r2SCAN+U+rVV10 run on cesium trichlorovanadate(II) (P63/mmc, no. 194) finished: highest phonon frequency = 323 cm-1, highest longitudinal phonon frequency at gamma = 321 cm-1, mean phonon frequency = 157 cm-1, Debye temperature of the mean phonon frequency = 302 K, widest phonon gap = 0 cm-1, zero point energy = 29.3 meV/atom